Simulation summary

| Formula | Case | Method | Remark | Energy relative to the bulk rutile (P42/mnm) phase without strain [meV per cation] | Energy of the equally strained crystal that it was cut from relative to the bulk rutile (P42/mnm) phase without strain [meV per cation] |
|---|---|---|---|---|---|
| isolated TiO2(100) slab of 8 cation layers cleaved from bulk anatase (I41/amd) | +2% in-plane biaxial strain, unpassivated | PBEsol on r²SCAN+rVV10 geometries | not checked against measurements; these methods wrongly put other TiO2 phases below rutile | 173.3 | -40.8 |